- tetragonal CdMgSe2 (P-4m2): Boltzmann equation in r2SCAN+rVV10 share of the lattice thermal conductivity that is tunnelling between modes at 300 K by the Boltzmann equation in r2SCAN 0.95 %, ratio of the best direction's lattice thermal conductivity to the worst's at 300 K by the Boltzmann equation in r2SCAN 1.20, lattice thermal conductivity in its worst direction at 300 K by the Boltzmann equation in r2SCAN 6.00 W/(m K), mean width of the phonons, as a share of their frequency, at 300 K by the Boltzmann equation in r2SCAN 1.24 %, mean lattice thermal conductivity at 300 K by the Boltzmann equation in r2SCAN 6.81 W/(m K)
- orthorhombic CuGd4LiO8 (Cmmm): Boltzmann equation in r2SCAN share of the lattice thermal conductivity that is tunnelling between modes at 300 K by the Boltzmann equation in r2SCAN 10.80 %, mean width of the phonons, as a share of their frequency, at 300 K by the Boltzmann equation in r2SCAN 3.35 %
- AgCd2InSe4 (I-42m): Boltzmann equation in r2SCAN share of the lattice thermal conductivity that is tunnelling between modes at 300 K by the Boltzmann equation in r2SCAN 5.59 %, ratio of the best direction's lattice thermal conductivity to the worst's at 300 K by the Boltzmann equation in r2SCAN 1.08, lattice thermal conductivity in its worst direction at 300 K by the Boltzmann equation in r2SCAN 1.88 W/(m K), mean width of the phonons, as a share of their frequency, at 300 K by the Boltzmann equation in r2SCAN 3.88 %, mean lattice thermal conductivity at 300 K by the Boltzmann equation in r2SCAN 1.93 W/(m K), mean lattice thermal conductivity in r2SCAN at 300 K in grains of 20 nm 0.745 W/(m K)
- triclinic Ca4HfN4 (P-1): Boltzmann equation in r2SCAN share of the lattice thermal conductivity that is tunnelling between modes at 300 K by the Boltzmann equation in r2SCAN 5.54 %, ratio of the best direction's lattice thermal conductivity to the worst's at 300 K by the Boltzmann equation in r2SCAN 1.31, lattice thermal conductivity in its worst direction at 300 K by the Boltzmann equation in r2SCAN 5.89 W/(m K), mean width of the phonons, as a share of their frequency, at 300 K by the Boltzmann equation in r2SCAN 1.71 %, mean lattice thermal conductivity at 300 K by the Boltzmann equation in r2SCAN 6.85 W/(m K), mean lattice thermal conductivity in r2SCAN at 300 K in grains of 20 nm 2.58 W/(m K)
- rhombohedral AlCuP2Se6 (R3): Boltzmann equation in r2SCAN+rVV10 share of the lattice thermal conductivity that is tunnelling between modes at 300 K by the Boltzmann equation in r2SCAN 4.46 %, ratio of the best direction's lattice thermal conductivity to the worst's at 300 K by the Boltzmann equation in r2SCAN 3.99, lattice thermal conductivity in r2SCAN with dispersion forces at 300 K in the worst direction 0.69 W/(m K), mean width of the phonons, as a share of their frequency, in r2SCAN with dispersion forces at 300 K 2.5 %, mean lattice thermal conductivity at 300 K by the Boltzmann equation in r2SCAN 2.06 W/(m K)
- orthorhombic AlGa2N3 (Imm2): Boltzmann equation in r2SCAN share of the lattice thermal conductivity that is tunnelling between modes at 300 K by the Boltzmann equation in r2SCAN 0.00 %, ratio of the best direction's lattice thermal conductivity to the worst's at 300 K by the Boltzmann equation in r2SCAN 1.31, lattice thermal conductivity in its worst direction at 300 K by the Boltzmann equation in r2SCAN 114.26 W/(m K), mean width of the phonons, as a share of their frequency, at 300 K by the Boltzmann equation in r2SCAN 0.30 %, mean lattice thermal conductivity in r2SCAN at 300 K 127.03 W/(m K)
- rhombohedral Bi4S3Se3 (R3m): Boltzmann equation in r2SCAN+rVV10 share of the lattice thermal conductivity that is tunnelling between modes at 300 K by the Boltzmann equation in r2SCAN 10.79 %, mean width of the phonons, as a share of their frequency, at 300 K by the Boltzmann equation in r2SCAN 3.98 %, mean lattice thermal conductivity at 300 K by the Boltzmann equation in r2SCAN 2.04 W/(m K)
- chalcopyrite copper aluminum ditelluride: Boltzmann equation in r2SCAN share of the lattice thermal conductivity that is tunnelling between modes at 300 K by the Boltzmann equation in r2SCAN 1.13 %, ratio of the best direction's lattice thermal conductivity to the worst's at 300 K by the Boltzmann equation in r2SCAN 1.01, lattice thermal conductivity in its worst direction at 300 K by the Boltzmann equation in r2SCAN 9.70 W/(m K), mean width of the phonons, as a share of their frequency, in r2SCAN at 300 K 1.0 %, mean lattice thermal conductivity at 300 K by the Boltzmann equation in r2SCAN 9.77 W/(m K); vs experiment: thermal conductivity 0.0325 W/(cm K) (chalcopyrite)
- monoclinic indium tantalate: Boltzmann equation in r2SCAN share of the lattice thermal conductivity that is tunnelling between modes at 300 K by the Boltzmann equation in r2SCAN 2.60 %, ratio of the best direction's lattice thermal conductivity to the worst's at 300 K by the Boltzmann equation in r2SCAN 1.68, lattice thermal conductivity in its worst direction at 300 K by the Boltzmann equation in r2SCAN 9.54 W/(m K), mean width of the phonons, as a share of their frequency, at 300 K by the Boltzmann equation in r2SCAN 1.42 %, mean lattice thermal conductivity at 300 K by the Boltzmann equation in r2SCAN 12.76 W/(m K), mean lattice thermal conductivity in r2SCAN at 300 K in grains of 20 nm 4.82 W/(m K)
- triclinic Al4O11Y4 (P1): Boltzmann equation in r2SCAN share of the lattice thermal conductivity that is tunnelling between modes at 300 K by the Boltzmann equation in r2SCAN 7.34 %, ratio of the best direction's lattice thermal conductivity to the worst's at 300 K by the Boltzmann equation in r2SCAN 1.41, lattice thermal conductivity in its worst direction at 300 K by the Boltzmann equation in r2SCAN 7.39 W/(m K), mean width of the phonons, as a share of their frequency, at 300 K by the Boltzmann equation in r2SCAN 1.70 %, mean lattice thermal conductivity in r2SCAN at 300 K 9.09 W/(m K)
- orthorhombic K2S2Zn (Ibam): Boltzmann equation in r2SCAN share of the lattice thermal conductivity that is tunnelling between modes at 300 K by the Boltzmann equation in r2SCAN 9.71 %, ratio of the best direction's lattice thermal conductivity to the worst's at 300 K by the Boltzmann equation in r2SCAN 1.92, lattice thermal conductivity in its worst direction at 300 K by the Boltzmann equation in r2SCAN 1.21 W/(m K), mean width of the phonons, as a share of their frequency, at 300 K by the Boltzmann equation in r2SCAN 3.27 %, mean lattice thermal conductivity at 300 K by the Boltzmann equation in r2SCAN 1.71 W/(m K), mean lattice thermal conductivity in r2SCAN at 300 K in grains of 20 nm 0.995 W/(m K)
- alpha-bismuth selenide: Boltzmann equation in r2SCAN+D4 share of the lattice thermal conductivity that is tunnelling between modes at 300 K by the Boltzmann equation in r2SCAN 8.00 %, mean lattice thermal conductivity at 300 K by the Boltzmann equation in r2SCAN 1.98 W/(m K), mean width of the phonons, as a share of their frequency, in r2SCAN with dispersion forces at 300 K 3.9 %, lattice thermal conductivity in its worst direction at 300 K by the Boltzmann equation in r2SCAN 0.71 W/(m K), ratio of the lattice thermal conductivity in r2SCAN with dispersion forces at 300 K in the best direction to that in the worst 3.7; vs experiment: thermal conductivity 2.4 W/(m K) (298 K)